First-principles data

- VGe2 [#70]: DFT (r2SCAN) elastic Debye temperature θ_D 468.8 K
- SrMg2Ti2O7 [#8], Cm site ordering, fraction of unlike pairs = 50%: SevenNet-0 (machine-learned potential) volume 11.6 Å³ per atom
- LaOs2Zn2C [P4/mmm]: HSE12 theoretical energy band gap 0.00 eV
- NbTi2O6 [#162]: MACE-MPA-0 (machine-learned potential) minimum optical phonon frequency ω_min at the Γ point (imaginary modes negative) 25.67 cm^-1
- Ca3CuN2O [P4/mmm], +3% uniaxial strain along [001]: hybrid DFT (HSE06) D(E) averaged from about 0.2 eV below to about 0.2 eV above E_F 0.381 states/eV per atom, total energy per atom referenced to zero strain 7.862 meV/atom, σ_uniaxial (tensile > 0) 5.323 GPa
- LaNiAl [C2/m]: HSEsol volume 20.2 Å³ per atom
- C18H4Cl4As4S4 [#2], [001] axis strained uniaxially by -1.5%: r2SCAN+D4 total energy per atom referenced to zero strain 0.303 meV/atom, σ_uniaxial (tensile > 0) -0.404 GPa
- Pb2Zn2SSe3 [P3m1]: GLLB-SC theoretical energy band gap 1.77 eV